(101̄0) face of GaN with all outermost Ga singly NH₂-terminated and all outermost N singly H-terminated, reaction N-H* + WF6 → N-WF5* + HF (first ligand exchange), 0.99 nm² supercell | r2SCAN+rVV10 (remark: not checked against measurements; other bonds change too) | reaction energy (from the separated reactants to the separated products) -1.12 eV | reaction energy (from the separated reactants to the adsorbed products, before desorption) -1.74 eV | desorption energy of the gaseous product 0.62 eV
CuO (111) surface, no adsorbates, reaction CuCl2(PMe3)* + PMe3(g) → CuCl2(PMe3)2* at a top Cu atom (originally bonded to 3 O), 1.39 nm² surface cell | RPBE//r2SCAN+rVV10 (remark: not checked against measurements; a state is an ion pair, not a neutral adsorbed molecule; a state may be metastable; an electron also moves, which the equation doesn't show; its electronic state is in doubt; r2SCAN+rVV10 distorts this crystal's cell) | reaction energy of the ligand's uptake -0.63 eV
a-GaZnO (Ga:Zn = 1:2), O atom (neighbours Zn at 1.93 Å (which has 4 O), Zn at 1.98 Å (4 O), Zn at 2.05 Å (5 O), Zn at 2.15 Å (4 O); 2.5 Å from the defect) at interstitial H (charge -1; as H on metal; nearest metals Zn at 1.6 Å, Zn at 1.7 Å, Zn at 2.0 Å, Zn at 2.7 Å and Zn at 3.4 Å) | HSE06 on r2SCAN geometries (remark: such values missed their lab check; a learned potential made the glass; usually not the lowest form at this charge) | quadrupole coupling C_Q of ¹⁷O -3.16 MHz | field-gradient asymmetry η 0.83
3C-GaP, Cd_Ga–v_P complex, charge +2, atom: P with 3 Ga at 2.32 to 2.36 Å and 1 Cd at 2.45 Å, 2.4 Å from the defect | r2SCAN ΔSCF (remark: such values missed their lab check, which had only other elements; one k-point can split like atoms by about 0.3 eV) | core-level P 2p binding-energy shift (relative to the perfect crystal) 0.16 eV | initial-state part of the P 2p shift (relative to the perfect crystal) 0.17 eV | final-state (screening) part of the P 2p shift (relative to the perfect crystal) -0.01 eV
BH₂OC(CF₃)(CHC(CF₃)(O))(a) → BHOC(CF₃)(CHC(CF₃)(O))(a) + H(a) on ruthenium(0001) | rev-vdW-DF2 (remark: this method missed its lab check; a lower, chelated state may have been missed; DFT didn't follow the whole path) | activation barrier from the adsorbed reactant 0.08 eV
amorphous Ga₂O₃, O atom (bonded to 3 Ga; 3.27 Å from the defect) at an O vacancy holding one H (charge -1; as H on metal; the missing O was bonded to 3 Ga; nearest metals Ga at 1.5 Å, Ga at 1.7 Å, Ga at 2.0 Å, Ga at 3.1 Å and Ga at 3.3 Å) | DFT (r2SCAN) (remark: such values missed their lab check; a learned potential made the glass; metals trap two of the electrons) | quadrupole coupling C_Q of ¹⁷O 6.47 MHz | field-gradient asymmetry η 0.10
SiBr₃Cl* dissociation to SiBr₂Cl* + Br* over Si-terminated HfSi(210) (lattice constants b < c < a) | rev-vdW-DF2 (remark: not checked against measurements) | reaction energy (each species adsorbed separately) -2.41 eV
a-GaZnO (Ga:Zn = 5:1), O atom (neighbours Ga at 1.88 Å (which has 5 O), Zn at 1.91 Å (4 O), Ga at 2.01 Å (5 O)), quenched structure 3, no defects, broadening of 1 eV, energy axis shifted so the ZnO peak matches experiment | r2SCAN with half a core hole (remark: such values missed their lab check; a learned potential made the glass) | onset of the O K-edge absorption (where the cross-section reaches 0.25 Mb) 532.05 eV | centroid of the O K-edge absorption (over 528 to 548 eV) 539.14 eV | peak energy of the O K-edge absorption (1st of 2 peaks) 534.0 eV | peak energy of the O K-edge absorption (2nd of 2 peaks) 539.8 eV
H₃PO₄-assisted hydrolysis of the Si–N bond of SiF₂-NH in the SiF₂NH(SiH₂NH) ring (a silicon nitride cluster model) in aqueous solution, 3 added explicit waters, c(etchant) = 1 mol/L, along the associative path | ωB97M-V/SMD//B3LYP-D4 (remark: this method missed its lab check; another path, with a much lower barrier, may be taken instead; ωB97M-V's Si-N barriers are far below those from measured etch rates) | Gibbs energy barrier at 25 °C (largest rise from the reactants or any minimum reached first) 42.6 kJ/mol | log10 of the Eyring rate per bond in s⁻¹ (25 °C, 1 mol/L of etchant) 5.3
single indium vacancy near the interface of fully strained In₀.₅Ga₀.₅As on (001)-oriented InP, 3.7 Å into the InP from interface 1, at a site bonded to 4 P, Fermi level at the VBM of In0.5Ga0.5As, against tetragonal In | hybrid DFT (HSE06) (remark: one site in one model; the defect moves or rebonds away from this site; not converged with the cell's size; a hybrid's energy for a metal is a doubtful reference; not checked against measurements) | formation energy (charge -1) 4.49 eV
BN (space group F-43m), vanadium (V, which isn't a vacancy) on B's site, charge -1, spin 3/2, about C3v symmetry, nucleus: N with 3 B at 1.50 to 1.51 Å and 1 V at 1.86 Å, 1.86 Å from the atom with the most spin, mean of 3 alike | r2SCAN on HSE06 geometries | quadrupole coupling eQVzz/h of ¹⁴N -2.41 MHz | net spin on the atom (in its Voronoi cell) 0.040 electrons
a-InZnO (In:Zn = 1:2), O atom (bonded to 2 In and 2 Zn; 2.96 Å from the defect) at interstitial H (charge -1; as H on metal; nearest metals Zn at 1.8 Å, In at 2.0 Å, Zn at 2.8 Å, Zn at 3.0 Å and In at 3.0 Å) | DFT (r2SCAN) (remark: not checked against measurements; a learned potential made the glass; usually not the lowest form at this charge; without the cell's charged background, about 0.2 eV higher per unit of positive charge; with the core hole its sign may differ) | initial-state O 1s binding-energy shift (relative to its element's mean in the defect-free film) 0.39 eV | initial-state O 1s binding-energy shift (relative to the same atom without the defect) -0.21 eV
aniline adsorbed on Ge(111), with one H on each top Ge atom, molecular adsorption, coverage 0.80 nm⁻² | r2SCAN+rVV10 (remark: not checked against measurements) | adsorption energy (negative if bound) -0.40 eV
formation of neutral [Pt(SO₄)(H₂O)₃] and H⁺ from the [Pt(HSO₄)(H₂O)₃]⁺ cation in water, ligand, in any protonation state: sulfate | ωB97M-V/SMD//B3LYP-D4 with 12 explicit outer waters plus a DLPNO-CCSD(T) correction found without them (remark: the same calculation in ωB97M-V/SMD missed its lab check; the method's mean absolute error on like measurements is 1.9 log units) | pKa at 25 °C -4.9
Ge₄SeS₃ (space group P1̄), F_S defect, alloy with ordered site occupancy, 2i crystallographic site with 3 adjacent germanium atoms, 2.44 Å away on average | hybrid DFT (HSE06) (remark: this method missed its lab check) | transition level above valence band (+1/-1) 1.02 eV | transition level below conduction band (+1/-1) 0.62 eV
hydroxylated monoclinic HfO2(001), with 7.6 bridging OH per nm², surface Hf atom (bonded to 6 O, and to O of the adsorbate; 1.1 Å below the adsorbate-free surface's top heavy atom) beside adsorbed atomic O, coverage 0.95 per nm² | PBEsol ΔSCF on r2SCAN+rVV10 geometries (remark: its lab check passed, but had no case like this; its calibration, in a metal, may not carry over; less sure for a transition metal in a compound) | core-level Hf 4f7/2 binding energy (from the vacuum level of the adsorbate-free surface, calibrated to one measured line) 21.12 eV